Computed values

1. TeSe [P1], Sb on Te's site: r2SCAN+rVV10, against HSE06's band edges ionization energy of the deepest defect level, measured from the nearer band edge 0.37 eV, donor transition level below the conduction band minimum 0.79 eV, acceptor CTL w.r.t. VBM 0.37 eV, classical carrier capture barrier ΔE_b 2.45 eV, acceptor-related photoluminescence band maximum ħω_max 0.61 eV
2. Ag2SiSe3 [Cmc21], interstitial H: r2SCAN+rVV10, against HSE06's band edges ionization energy of the deepest defect level, measured from the nearer band edge 0.64 eV, donor transition level below the conduction band minimum 0.84 eV, acceptor CTL w.r.t. VBM 0.64 eV, ΔE_form(H_i, q = +1) at the VBM 0.70 eV
3. YSc3O6 [Ia-3, #206], Mg incorporated on the Sc sublattice (Mg_Sc): r2SCAN, against HSE06's band edges ionization energy of the deepest defect level, measured from the nearer band edge 1.07 eV, acceptor CTL w.r.t. VBM 1.07 eV
4. MgHg3Te4 [P-43m, #215], H at an interstitial site (H_i): a hydrogen-like model (on r2SCAN+rVV10's band mass) (remark: a hydrogen-like estimate) ionization energy of the deepest defect level, measured from the nearer band edge 0.00 eV, donor transition level below the conduction band minimum 0.00 eV
5. LiAl7As6S2 [Pbam], Ge on As's site: r2SCAN+rVV10, against HSE06's band edges ionization energy of the deepest defect level, measured from the nearer band edge 0.45 eV, dopant acceptor level above the VBM 0.45 eV
6. Cu2CdSnTe2Se2 [Fmm2, #42], H at an interstitial site (H_i): a hydrogen-like model (on r2SCAN+rVV10's band mass) (remark: a hydrogen-like estimate) ionization energy of the deepest defect level, measured from the nearer band edge 0.01 eV, donor transition level below the conduction band minimum 0.01 eV
7. PbMg4Zn14Sn3Te2O32 [C2, #5], Li incorporated on the Zn sublattice (Li_Zn): r2SCAN, against HSE06's band edges ionization energy of the deepest defect level, measured from the nearer band edge 1.01 eV, acceptor CTL w.r.t. VBM 1.01 eV
8. CaGeO3 [I41/a], Na on Ca's site: r2SCAN, against HSE06's band edges ionization energy of the deepest defect level, measured from the nearer band edge 1.69 eV, dopant acceptor level above the VBM 1.69 eV
9. LiBe2InTe4 [Pc], Na on Be's site: r2SCAN, against HSE06's band edges ionization energy of the deepest defect level, measured from the nearer band edge 0.28 eV, acceptor CTL w.r.t. VBM 0.28 eV
10. Pb3SnTe4 [P4/mmm, #123], H at an interstitial site (H_i): r2SCAN+rVV10, against HSE06's band edges ionization energy of the deepest defect level, measured from the nearer band edge 0.31 eV, donor transition level below the conduction band minimum 0.31 eV, acceptor CTL w.r.t. VBM 0.34 eV, ΔE_form(H_i, q = +1) at the VBM 1.43 eV
11. Be4TeSe3 [Pmm2, #25], H at an interstitial site (H_i): r2SCAN+rVV10, against HSE06's band edges ionization energy of the deepest defect level, measured from the nearer band edge 0.94 eV, donor transition level below the conduction band minimum 1.72 eV, acceptor CTL w.r.t. VBM 0.94 eV, ΔE_form(H_i, q = +1) at the VBM 1.48 eV
12. Cu2CdGeTeSe3 [Cm, #8], H at an interstitial site (H_i): r2SCAN+rVV10, against HSE06's band edges ionization energy of the deepest defect level, measured from the nearer band edge 0.19 eV, donor transition level below the conduction band minimum 0.19 eV, acceptor CTL w.r.t. VBM 0.61 eV, ΔE_form(H_i, q = +1) at the VBM 1.22 eV
13. HgBeTe2 [Pna21, #33], H at an interstitial site (H_i): r2SCAN+rVV10, against HSE06's band edges ionization energy of the deepest defect level, measured from the nearer band edge 0.80 eV, donor transition level below the conduction band minimum 1.09 eV, acceptor CTL w.r.t. VBM 0.80 eV
14. Li3Cu3Zn2Al6SeS13 [P2, #3], P incorporated on the S sublattice (P_S): r2SCAN, against HSE06's band edges ionization energy of the deepest defect level, measured from the nearer band edge 0.51 eV, dopant acceptor level above the VBM 0.51 eV
15. Ca3Sc4O9 [C2/m, #12], Cu at an interstitial site (Cu_i): r2SCAN, against HSE06's band edges ionization energy of the deepest defect level, measured from the nearer band edge 1.27 eV
16. tetraindium triselenide (In4Se3) [Pnnm, #58], H at an interstitial site (H_i): a hydrogen-like model (on r2SCAN+rVV10's band mass) (remark: a hydrogen-like estimate) ionization energy of the deepest defect level, measured from the nearer band edge 0.00 eV, donor transition level below the conduction band minimum 0.00 eV
17. Sc2Sn3Br12 [R3c], In on Sn's site: r2SCAN+rVV10, against HSE06's band edges ionization energy of the deepest defect level, measured from the nearer band edge 1.52 eV, donor transition level below the conduction band minimum 2.04 eV, acceptor CTL w.r.t. VBM 1.52 eV
18. realgar (arsenic monosulfide), P incorporated on the S sublattice (P_S): r2SCAN+rVV10, against HSE06's band edges ionization energy of the deepest defect level, measured from the nearer band edge 1.25 eV, donor transition level below the conduction band minimum 1.79 eV, acceptor CTL w.r.t. VBM 1.29 eV, classical carrier capture barrier ΔE_b 1.64 eV, acceptor-related photoluminescence band maximum ħω_max 1.10 eV
19. n = 2 Ruddlesden–Popper Sr3Ti2O7, Cu at an interstitial site (Cu_i): r2SCAN, against HSE06's band edges ionization energy of the deepest defect level, measured from the nearer band edge 1.40 eV
20. Al5As3S3 [Pc, #7], Ge incorporated on the As sublattice (Ge_As): r2SCAN+rVV10, against HSE06's band edges ionization energy of the deepest defect level, measured from the nearer band edge 0.68 eV, donor transition level below the conduction band minimum 2.47 eV, acceptor CTL w.r.t. VBM 0.68 eV, classical carrier capture barrier ΔE_b 2.47 eV, acceptor-related photoluminescence band maximum ħω_max 1.56 eV
21. Zn5Te4Se [C2, #5], Sb incorporated on the Te sublattice (Sb_Te): r2SCAN, against HSE06's band edges ionization energy of the deepest defect level, measured from the nearer band edge 0.53 eV, acceptor CTL w.r.t. VBM 0.53 eV, classical carrier capture barrier ΔE_b 2.73 eV, acceptor-related photoluminescence band maximum ħω_max 1.42 eV
22. zircon-type ZrSiO4, B incorporated on the Si sublattice (B_Si): r2SCAN, against HSE06's band edges ionization energy of the deepest defect level, measured from the nearer band edge 1.45 eV, dopant acceptor level above the VBM 1.45 eV
23. ZnInAl2AsSe4 [P1, #1], N incorporated on the Se sublattice (N_Se): r2SCAN+rVV10, against HSE06's band edges ionization energy of the deepest defect level, measured from the nearer band edge 0.52 eV, ionisation energy of the N acceptor (E_A − E_VBM) 0.52 eV
24. La2MgO4 [Cmce], Ca on La's site: r2SCAN, against HSE06's band edges ionization energy of the deepest defect level, measured from the nearer band edge 0.88 eV, acceptor CTL w.r.t. VBM 0.88 eV, classical carrier capture barrier ΔE_b 1.19 eV, acceptor-related photoluminescence band maximum ħω_max 2.49 eV
25. 24R-carborundum, B incorporated on the Si sublattice (B_Si): r2SCAN, against HSE06's band edges ionization energy of the deepest defect level, measured from the nearer band edge 0.40 eV, acceptor CTL w.r.t. VBM 0.40 eV
26. Mg2Cd2TeSe3 [C2, #5], H at an interstitial site (H_i): r2SCAN+rVV10, against HSE06's band edges ionization energy of the deepest defect level, measured from the nearer band edge 0.90 eV, donor transition level below the conduction band minimum 0.90 eV, acceptor CTL w.r.t. VBM 1.48 eV, ΔE_form(H_i, q = +1) at the VBM 0.51 eV
27. AgAlSnSe4 [I-4, #82], Be incorporated on the Al sublattice (Be_Al): r2SCAN, against HSE06's band edges ionization energy of the deepest defect level, measured from the nearer band edge 0.60 eV, acceptor CTL w.r.t. VBM 0.60 eV, classical carrier capture barrier ΔE_b 0.34 eV, acceptor-related photoluminescence band maximum ħω_max 0.90 eV